We ran HSE06 on MgCu2SiSeS3 in No. 8 and found that its calculated band gap is 2.7 eV.
When the (0 1 0) AuCs3Si4 surface in No. 59 is calculated with r²SCAN, the ionization potential is 0.9 eV.
We ran an optimally tuned hybrid with spin-orbit coupling on chalcopyrite ZnSiAs2 and found that its calculated band gap is 1.8 eV. Measurements on it find a band gap of 1.74 eV.
We ran r2SCAN+rVV10 on Pd4Lu3Si4 in No. 71 (spin-restricted) and found that its formation energy is -1.0 eV per atom.
We ran r²SCAN on Al3Pt2La in No. 12 and found that its volume is 19 Å³ per atom.
When In8Sc7YSe16 in No. 12 is calculated with HSEsol, the calculated band gap is 0.4 eV.
When TiLa2CaO6 in No. 14 is calculated with r2SCAN+rVV10, the formation energy is -3.6 eV per atom.
We ran HSE06+D3 on Ni3Zr3Sb4 in No. 220 and found that its net magnetic moment is 0.0 μB per atom.
We ran DD-r2SCANH with spin-orbit coupling on NbBa3NaO6 in No. 167 and found that its calculated band gap is 5.7 eV.
We ran TASK on ScLa3O6 in No. 148 and found that its calculated excess of the least direct gap over the band gap in TASK is 0.03 eV.
When Ti8CN2 in No. 12 (slab: large) is calculated with RPBE, the adsorption energy of Cl by RPBE is -2.759 eV.
We ran DD-r2SCANH with spin-orbit coupling on Bi2Sr3Na3P in No. 189 and found that its calculated band gap is 1.3 eV.
We ran RPA, on RPBE's structures on the (0001) surface of ζ-Ta4C3 in R-3m (sites: 2) and found that its adsorption energy of CO in the RPA is -1.76 eV.
We ran HSE06 on CaZrB2O6 in No. 148 and found that its calculated band gap is 6.3 eV.
We ran the study of doping limits (r2SCAN, against HSE06's band edges) on Ba3ZnTa2O9 in P-3m1 and found that its n-type doping limit below the conduction-band bottom is 0.73 eV and its p-type doping limit above the valence-band top is 1.60 eV.
We ran r2SCAN+U on the (1 0 -2) Co2K6O7 surface in No. 14 and found that its adsorption energy of H2O on a metal or metalloid ion is -1.21 eV, its adsorption energy of NH3 on a metal or metalloid ion is -0.71 eV and its adsorption energy of H2O on a metal or metalloid ion less that of NH3 is -0.50 eV.
We ran r²SCAN on Ag6MgLi3 in No. 99 and found that its shear modulus is 15 GPa and its Young's modulus is 42 GPa.
We ran r2SCAN+rVV10 on the (30-32) GaAuMg surface in No. 189 and found that its work function is 4.0 eV.
We ran RPBE on the (0 1 0) Bi5Sn2In5 surface in No. 12 and found that its surface energy is 0.2 J/m².
We ran r²SCAN on HoGeSi in Cmcm and found that its formation energy is -0.6 eV per atom.
We ran r2SCAN+rVV10 on In2GeTe4 in No. 82 and found that its calculated band gap is 0.8 eV.
When NbCo4Ga3 in Im-3m is calculated with r²SCAN, the shear modulus is 92 GPa and the Young's modulus is 233 GPa.
When the (1 1 0) Ti2Fe4O9 surface in No. 9 is calculated with r²SCAN, the surface energy is 1.2 J/m².
We ran r²SCAN on ZnCaOS in No. 186 and found that its density is 3.69 g/cm³, its energy above competing phases is 5 meV/atom and its cohesive energy is 4.43 eV/atom. Experimentally, it has a density of 3.66 g/cm³ (hexagonal, calculated from lattice parameters).
We ran r2SCAN+rVV10 on MnLaC in No. 129 (remark: the magnetic order is undecided) and found that its largest atomic moment is 1.78 μB, its magnetisation is 0.39 T, its size of the spin polarisation at Fermi level is 28 % and its lead of parallel spins over the best other order is 3 meV per magnetic atom.
We ran HSE06 on brownmillerite Sr2In2O5 in Ima2 and found that its calculated least direct gap is 2.31 eV and its calculated band gap with spin-orbit coupling is 2.31 eV.
We ran r2SCAN+rVV10 on La16TiCu15Sb32 in I-42m and found that its shear modulus is 36 GPa and its Young's modulus is 92 GPa.
We ran the study of a molecule's splitting in DFT (r2SCAN, on a path from the gas that only a learned potential relaxed) on the (10-10) Rh3Y7 surface in No. 186 (remark: on (10−10)) and found that its barrier to splitting gaseous H2 in r2SCAN is 0 eV.
We ran the study of a defect (r2SCAN, against HSE06's band edges) on Cr on In's site in In2AlP3 in I-4m2 and found that its defect's formation energy in mid-gap, under the growth that favours it is 1.42 eV and its defect's formation energy in mid-gap on its cheapest site, under the growth that favours it is 1.42 eV.
We ran r²SCAN on SnTi3B in No. 221 and found that its formation energy is -0.5 eV per atom.
When Al2Sr3N4 in No. 52 is calculated with HSE06, the calculated least direct gap is 3.08 eV and the calculated band gap with spin-orbit coupling is 3.01 eV.
We ran HSEsol on ordered MgSnSb1.875As0.125 in No. 5 and found that its formation energy is -0.2 eV per atom.